First-principles data

We ran r²SCAN + T-matrix and Boltzmann transport on W(Si) in 4H-SiC (4H polytype, quasi-cubic silicon site, q = +1, 1 unpaired spin, without phonon-carrier scattering, defect density 1e20 cm⁻³) (remark: this method missed its lab check on dopants that give free carriers; the defect's scattering is probably a little low; leaves out scattering by the defect's spin or reorientation; rough, as its electronic state depends on the k-points) and found that its κL (⊥ c, 300 K) is 124 W/m-K and its lattice thermal conductivity along the c axis at 300 K is 111 W/m-K.